First-principles data

alpha-trilithium nitride / r²SCAN / electron occupation of the 2p subshell per nitrogen atom 4.9 / occupied N 2p band center relative to the valence band maximum -1.11 eV
NaLiInBr3 (P21/m) / r2SCAN + SOC / r2SCAN+SOC band gap 3.36 eV
Cs2NaPuBr5 (Cmc21) / r2SCAN+U / Bader volume averaged over Cs sites 39.7 Å³ / Bader volume averaged over Na sites 10.8 Å³ / Bader volume averaged over Pu sites 26.3 Å³ / Bader volume averaged over Br sites 45.8 Å³
AgAu5Zn (P4/mmm) / r²SCAN / modulus of elasticity in shear 17.0 GPa / Young's modulus E 48.8 GPa / Poisson ratio 0.43 / crystallographic density D_x 15.4 g/cm^3 / bulk modulus under hydrostatic loading 123 GPa / universal anisotropy factor A_U 1.7